DFT results

r2SCAN meta-GGA predicts that RbLiSeO3·2H2O (P1) has a me* at 8° from a of 0.77 m_e, an electron effective mass at 11° from the b axis of 1.2 m_e and an electron effective mass me* at 8° from the (001) normal of 2.3 m_e.

r2SCAN meta-GGA gives CsCl-type AuGd a shear modulus of elasticity of 31.5 GPa, a Young's modulus of 84.6 GPa, a ν of 0.34, a theoretical density of 12.4 g/cc, a bulk modulus B of 89.3 GPa and an elastic anisotropy (universal index) of 0.02.

r2SCAN meta-GGA predicts that rhombohedral CoFe₃Sc₂ (R3̄m) has a magnetic moment of 1.13 μB/atom.

r2SCAN meta-GGA predicts that monoclinic Cu₂Pd₅Pt₅ (C2/m) has a Pd 4d contribution to N(EF) in states per eV per Pd atom of 1.20, a Pt 5d contribution to N(EF) in states per eV per Pt atom of 1.39 and a Cu 3d contribution to N(EF) in states per eV per Cu atom of 0.31.

r²SCAN+U predicts that FeAu2InO6 (C2/c) has a magnetic moment of 0.00 μB/atom.

r2SCAN meta-GGA predicts that cubic BaPtSi (P2₁3) (remark: metallic, and in good metals electrons carry most of the heat) has an electronic heat conductivity λe at 300 K by the Wiedemann–Franz–Lorenz law of 24 W/(m K), a B/G of 2.58, a speed of sound (longitudinal) of 3.90 km/s, a transverse acoustic velocity of 1.97 km/s, a mean sound speed of 2.21 km/s, a θD of 226 K and a κL,min of 0.51 W/(m K).

r²SCAN+U+rVV10 shifted to the HSE06 gap predicts that monoclinic Cl₄KTi (C2/c) has a n∞ of 1.66, an ε_inf of 2.77, a real refractive index (589 nm) of 1.70, an optical birefringence (λ → ∞) of 0.048, a double refraction for 589 nm light of 0.059 and a lowest photon energy with direct absorption coefficient α_dir ≥ 1 μm⁻¹ of 2.94 eV.

r2SCAN meta-GGA gives triclinic Ag₄Mo₂O₉ (P1̄) a volume of 13.1 Å3/atom.